Computed values

BaAc₂Si₂O₈ in R-3m, rhombohedral / r2SCAN, of the electrons alone / refr. index 1.910 / birefringence δ 0.020
FrBaF₃ in Pnma, orthorhombic / HSE06 / formation energy -3.4 eV/atom
LiLuOF₂ in P2₁/c, monoclinic / r2SCAN / formation energy -3.7 eV/atom
BaCO₂F₂ in C2/m, monoclinic / HSE06 / calculated band gap 7.2 eV